Computed values

At the DFT (PBEsol) level, the band of the antisymmetric C-H stretch of CH2 bonded to C and O (the higher in wavenumber of 2 such; one mode per cell) at the reacting site after the step O-HfCl3* + glycol → O-HfCl2(OCH2CH2OH)* + HCl (earlier: HfCl4 binds at O-H and loses Cl as HCl) on α-cristobalite SiO2(101) surface with 4.9 single silanol groups per nm² (in-plane cell area of 1.6 nm²) (remark: not checked against measurements; another conformer than in r2SCAN+rVV10; the product may have lower forms; rough, from few k-points) shows an IR intensity per cell summed over both in-plane directions of 13 km/mol.
At the DFT (PBEsol) level, the band of the scissor of CH2 bonded to two C (2 modes per cell) at the reacting site after the step Ru(chd)(CO)3 → Ru(chd)(CO)2* + CO (chd = 1,3-cyclohexadiene) on NH2/NH-terminated β-Si3N4(0001) (6.0 NH2 nm⁻², 6.0 NH nm⁻²) (in-plane cell area of 1.5 nm²) (remark: not checked against measurements; the product may have lower forms) shows an infrared intensity per cell for polarization perpendicular to the surface of 0.0 km/mol.
At the r2SCAN+rVV10 level, the band of the scissor of BH2 bonded to Si (one mode per cell) at the reacting site after the step BH3(g) → BH2* + H* (at the two atoms of one dimer (bare Si and bare Si)) on clean Si0.5Ge0.5(001)-2×1 (in-plane cell area of 2.5 nm²) (remark: not checked against measurements; the product may have lower forms) shows an infrared intensity per cell for polarization perpendicular to the surface of 12 km/mol.
According to r2SCAN+rVV10, the band of the antisymmetric N-H stretch of NH2 bonded to Hf and Si (one mode per cell) at the reacting site after the step N-H* + Hf(NEtMe)4 → N-Hf(NEtMe)3* + HNEtMe on Si(100)-(2×1), with one NH2 and one H on each dimer, and every NH2 on the same side of the row (1.2 nm² cell) (remark: not checked against measurements; the product may have lower forms) has an infrared intensity per cell for polarization perpendicular to the surface of 0.1 km/mol.
According to r2SCAN+rVV10, the band of the wag of CH2 bonded to C and three Ru (one mode per cell) at the reacting site before the step Et* → CH2=CH2* + H* (earlier: Et is adsorbed alone) on clean Ru(0001) surface (in-plane cell area of 1.0 nm²) (remark: not checked against measurements) has an infrared intensity per cell for polarization perpendicular to the surface of 1.5 km/mol.
According to rev-vdW-DF2, the band of the bend of OH bonded to Hf and two Zr (the lower in wavenumber of 2 such; one mode per cell) at the reacting site before the step O-H* + O-HfCl3* → (O)2HfCl2* + HCl (earlier: HfCl4 binds at O-H and loses Cl as HCl) on hydroxyl-covered monoclinic ZrO2(-111) with 4.5 bridged OH groups per nm² (in-plane cell area of 1.3 nm²) (remark: not checked against measurements) has an infrared intensity per cell for polarization perpendicular to the surface of 7.7 km/mol.
According to rev-vdW-DF2, the band of the antisymmetric C-H stretch of CH3 bonded to Si (5 modes per cell) at the reacting site after the step SiMe3Cl → SiMe3* + Cl* on HfO2(-111) (monoclinic, clean surface) (in-plane cell area of 1.3 nm²) (remark: not checked against measurements; the product may have lower forms) has an infrared intensity per cell for polarization perpendicular to the surface of 8.8 km/mol.
According to r2SCAN+rVV10, the band of the Al-O stretch of OH bonded to Al (mixed with the bend of OH bonded to Al; motion of the slab's own bonds; 4 modes per cell) at the reacting site before the step O-H* + MoO2Cl2 → O-MoO2Cl* + HCl on AlN(10-10), with one OH on each top Al and one H on each top N (0.9 nm² cell) (remark: not checked against measurements) has an infrared intensity per cell for polarization perpendicular to the surface of 280 km/mol.
According to DFT (PBEsol), the band of the antisymmetric C-H stretch of CH3 bonded to Si (the highest in wavenumber of 3 such; 2 modes per cell) at the reacting site after the step SiMe3(NMe2) → SiMe3* + NMe2* on bare GaN(10-10) (1.0 nm² cell) (remark: not checked against measurements; the product may have lower forms; rough, from few k-points) has an IR intensity per cell summed over both in-plane directions of 4.8 km/mol.
According to DFT (PBEsol), the band of the symmetric B-H stretch of BH2 bonded to two Ge (one mode per cell) at the reacting site after the step BH3(g) → BH2* + H* (at the two atoms of one dimer (bare Ge and bare Ge)) on pristine Ge(001)(2×1) (in-plane cell area of 2.6 nm²) (remark: not checked against measurements; other bonds also changed, which the equation doesn't show; the product may have lower forms; rough, from few k-points) has an IR intensity per cell summed over both in-plane directions of 0.4 km/mol.
According to r2SCAN+rVV10, the band of the bend of OH bonded to Ga (5 modes per cell) at the reacting site before the step O-H* + MoO2Cl2 → O-MoO2Cl* + HCl on GaAs(110) surface with each top-layer Ga capped by one OH and each top-layer As by one H (in-plane cell area of 1.4 nm²) (remark: not checked against measurements) has an infrared intensity per cell for polarization perpendicular to the surface of 90 km/mol.
According to rev-vdW-DF2, the band of the Si-O stretch of OH bonded to Si (mixed with the Si-O stretch of O bonded to Ga and Si; one mode per cell) at the reacting site after the step O-Si(SiCl3)Cl2* + H2O → O-Si(SiCl3)Cl(OH)* + HCl (earlier: Si2Cl6 binds at O-H and loses Cl as HCl; SiCl3 = trichlorosilyl) on amorphous InGaZnO4 with 6.9 OH per nm² (1.2 nm² cell) (remark: not checked against measurements; one small patch, and a learned potential made the glass; the product may have lower forms) has an infrared intensity per cell for polarization perpendicular to the surface of 0.2 km/mol.
At the r2SCAN+rVV10 level, the band of the twist of CH2 bonded to C and Ru (mixed with the rock of CH3 bonded to C; rock of CH2 bonded to C and Ru; one mode per cell) at the reacting site after the step Ru(dmbd)(CO)3 → Ru(dmbd)(CO)2* + CO (dmbd = 2,3-dimethylbutadiene) on hydroxylated (0001) surface of α-Al2O3 at a bridging OH coverage of 15.3 nm⁻² (in-plane cell area of 1.4 nm²) (remark: not checked against measurements; the product may have lower forms) shows an infrared intensity per cell for polarization perpendicular to the surface of 1.5 km/mol.
At the r2SCAN+rVV10 level, the band of the antisymmetric deformation of CH3 bonded to Si (mixed with the antisymmetric deformation of CH3 bonded to N; umbrella of CH3 bonded to N; 7 modes per cell) at the reacting site after the step SiMe3(NMe2) → SiMe3* + NMe2* on Mo(110), with half a layer of O in threefold hollows (2×1) (1.1 nm² cell) (remark: not checked against measurements; the product may have lower forms) shows an infrared intensity per cell for polarization perpendicular to the surface of 6.0 km/mol.